Computed values

Experimentally, bulk SnTe (rock-salt, Fm-3m) has a band gap of 0.3 eV (0 K, direct). a rock-salt SnTe(001) slab (film 9.6 angstroms in thickness) was studied in HSEsol, where its calculated energy gap equals 0.61 eV.